{"compound": "Pd4Ti2HfSb4(110) surface", "space_group": "I-42m, #121", "system": "terminated by HfPd2Sb2 over Pd, from the bulk band edges", "method": "DFT (r2SCAN)", "ionization energy [eV]": 4.7}
{"compound": "BiScO3", "space_group": "C2/c", "method": "DFT (r2SCAN)", "formation energy per atom [eV per atom]": -2.5}
{"compound": "RuTmGe(100) surface", "space_group": "Pnma, #62", "system": "terminated by Tm over Ru", "method": "DFT (r2SCAN)", "change in distance of the outermost Tm atoms from the slab midplane on relaxation [Å]": -0.22}
{"compound": "spinel Sc2MnS4(111) surface", "system": "terminated by a half layer of Sc over Mn and 3 S, from the bulk band edges", "method": "hybrid DFT (HSE06)", "ionization energy [eV]": 5.7}
{"compound": "Pt3Nb2(011) surface", "space_group": "Immm, #71", "system": "terminated by a half layer of Pt over Pt and Nb", "method": "DFT (r2SCAN)", "change in distance of the outermost Pt atoms from the slab midplane on relaxation [Å]": -0.27}
{"compound": "Au2Ba3(10-10) surface", "space_group": "R-3, #148", "system": "terminated by Ba2Au over Au", "method": "DFT (r2SCAN)", "E_vac − EF [eV]": 2.5}
{"compound": "C7H6NNaO3S2", "space_group": "P212121", "system": "(012) surface, ending in H over H, H and NaHOS, from the bulk band edges", "method": "hybrid DFT (HSE06)", "ionization energy [eV]": 6.2}
{"compound": "Cu4Pt(110) surface", "space_group": "I4/m, #87", "system": "terminated by Cu over Cu and Pt", "method": "DFT (r2SCAN)", "change in distance of the outermost Cu atoms from the slab midplane on relaxation [Å]": -0.16}
{"compound": "RuAl1−xGax (x = 0.267)", "space_group": "Pm-3m, #221", "system": "random substitutional alloy", "method": "DFT (r2SCAN)", "volume [A^3/atom]": 13}
{"compound": "BaSn2O2(OH)2", "space_group": "P21/m", "method": "hybrid DFT (HSE06)", "calculated monolayer band gap [eV]": 3.92}
{"compound": "In2V0.25Ti0.75O5", "space_group": "Pnma", "system": "random alloy", "method": "r2SCAN+U", "volume [A^3/atom]": 12}
{"compound": "ε1-Cu3Ge(010) surface", "system": "terminated by a half layer of CuGe over 2 Cu", "method": "DFT (r2SCAN)", "change in distance of the outermost Cu atoms from the slab midplane on relaxation [Å]": -0.22, "change in distance of the outermost Ge atoms from the slab midplane on relaxation [Å]": -0.13}
{"compound": "BiAsO4", "space_group": "P21/c", "system": "interstitial H, in the growth that favours it most", "method": "r2SCAN with HSE06 band edges", "defect formation energy ΔHD,q (q = +1, EF = EV) [eV]": -2.09, "defect formation energy ΔHD,q (q = 0, EF = EV) [eV]": 1.62, "defect formation energy ΔHD,q (q = -1, EF = EV) [eV]": 4.96}
{"compound": "orthorhombic perovskite GaGdO3(001) surface", "system": "terminated by O over 2 O and Gd", "method": "DFT (r2SCAN)", "surface energy per unit area [J/m^2]": 1.5}
{"compound": "SnSe1−xTex (x = 0.75)", "space_group": "Pnma, #62", "system": "random substitutional alloy", "method": "r2SCAN+rVV10", "volume [A^3/atom]": 31}
{"compound": "Hf2InC MAX phase", "space_group": "P63/mmc", "system": "(10-11) surface, ending in Hf over C", "method": "DFT (r2SCAN)", "E_vac − EF [eV]": 3.5}
{"compound": "RuSrO3(001) surface", "space_group": "P2_1/m, #11", "system": "terminated by O over Sr, from the bulk band edges", "method": "DFT (r2SCAN)", "electron affinity (EA) [eV]": 4.0}
{"compound": "InPt2Hf2Sb(112) surface", "space_group": "I-42d, #122", "system": "terminated by InSb over 2 Pt, from the bulk band edges", "method": "DFT (r2SCAN)", "electron affinity (EA) [eV]": 3.7}
{"compound": "cubic perovskite MgKF3", "system": "Li dopant on a Mg site", "method": "r2SCAN with HSE06 band edges", "remark": "further charges may be stable", "emission FWHM at 300 K for electron capture in charge state 0 [eV]": 0.82}
{"compound": "double perovskite MoCaSr2O6", "system": "Li dopant on a Ca site", "method": "r2SCAN with HSE06 band edges", "emission FWHM at 300 K for electron capture in charge state 0 [eV]": 0.70}
{"compound": "bixbyite In2O3", "system": "defect pair of an O interstitial and an O interstitial", "method": "DFT (r2SCAN)", "(2+/1+) charge transition level above the VBM [eV]": -0.03, "(1+/0) charge transition level above the VBM [eV]": 0.59, "(0/2-) charge transition level above the VBM [eV]": 1.57}
{"compound": "CdSiAsP", "space_group": "Cc, #9", "system": "Tb dopant on a Cd site", "method": "hybrid DFT (HSE06)", "remark": "4f levels left out", "(1+/0) charge transition level above the VBM [eV]": 1.73, "(1+/0) charge transition level below the CBM [eV]": 0.09}
{"compound": "Hg2MgS3", "space_group": "Imm2, #44", "system": "antisite Hg on the S sublattice, Wyckoff position 4d (0, 0.16, 0.25)", "method": "hybrid DFT (HSE06)", "remark": "From another starting structure this defect rearranged the whole cell, so a lower form exists, its energies are upper limits, and its levels may be wrong", "(2+/1+) charge transition level above the VBM [eV]": 1.50, "(2+/1+) charge transition level below the CBM [eV]": 0.04, "(1+/0) charge transition level above the VBM [eV]": 1.53, "(1+/0) charge transition level below the CBM [eV]": 0.01}
{"compound": "baghdadite (ZrCa3Si2O9)", "system": "La dopant on a Ca site, crystallographic site 4e, x/a = 0.12, y/b = 0.17, z/c = 0.09", "method": "r2SCAN with HSE06 band edges", "zero-phonon line energy E_ZPL for capture of a hole by the defect with charge 0 [eV]": 5.44, "relaxation energy E_rel (hole capture, initial charge 0) [eV]": 1.24, "mean phonon energy ħω for hole capture at q = 0 [meV]": 64, "Huang–Rhys factor (lower bound) for hole capture in the 0 charge state": 19.3, "classical barrier ΔEb for non-radiative hole capture in the 0 charge state [eV]": 3.57, "luminescence peak if a centre of charge 0 captures a hole radiatively [eV]": 4.20}
{"compound": "enargite-type Cu3PS4", "system": "vanadium dopant on a Cu site, Wyckoff site 2a, x = 0, y = 0.15, z = 0", "method": "r2SCAN with HSE06 band edges", "photoluminescence linewidth at 300 K for recombination of a valence-band hole with the defect in charge state 0 [eV]": 0.37}
{"compound": "Ta2Zn3O8(001) surface", "space_group": "C2/c, #15", "system": "terminated by a half layer of Zn over 2 O", "method": "DFT (r2SCAN)", "offset of occupied surface levels above the VB edge [eV]": 0.11, "direction-averaged surface stress (tensile positive) [N/m]": 0.7}
{"compound": "Al20V2Gd(110) surface", "space_group": "Fd-3m, #227", "system": "terminated by GdVAl5 over 5 Al", "method": "DFT (r2SCAN)", "E_vac − EF [eV]": 4.1}
{"compound": "famatinite Cu3SbS4", "space_group": "I-42m, #121", "system": "isolated Nb impurity", "method": "DFT (r2SCAN)", "remark": "it replaces Sb; with a chemical potential of -0.85 eV for the replaced atom", "enthalpy of dissolution of the solute from its elemental form [eV]": -3.61}
{"compound": "YSrF5", "space_group": "C2/c, #15", "system": "La dopant on a Sr site", "method": "r2SCAN with HSE06 band edges", "(1+/0) charge transition level above the VBM [eV]": 8.26, "(1+/0) charge transition level below the CBM [eV]": 1.23, "(0/1-) charge transition level above the VBM [eV]": 8.72, "(0/1-) charge transition level below the CBM [eV]": 0.77}
{"compound": "quartz (SiO2)", "space_group": "P3_221, #154", "system": "Al dopant on a Si site", "method": "hybrid DFT (HSE06)", "M_tot (q = +1) [μB]": 2, "M_tot (q = 0) [μB]": 1, "M_tot (q = -1) [μB]": 0}
{"compound": "Zr6C2O3N", "space_group": "C2/m", "system": "(10-1) surface, ending in Zr6C2O3N over Zr6C2O3N", "method": "DFT (r2SCAN)", "surface energy per unit area [J/m^2]": 1.6}
{"compound": "MoMgTeO6", "space_group": "P2_12_12, #18", "system": "Mo-site vacancy", "method": "r2SCAN+rVV10 with HSE06 band edges", "number of unpaired electrons in the +2 charge state": 2, "number of unpaired electrons in the +1 charge state": 1, "number of unpaired electrons in the 0 charge state": 0.00, "number of unpaired electrons in the -2 charge state": 2, "number of unpaired electrons in the -6 charge state": 0.00}